First-principles data

* Ta5FeRu6 (Immm, No. 71), 99Ru Mössbauer spectrum: DFT-r2SCAN mean isomer shift δ with respect to metallic ruthenium -0.03 mm/s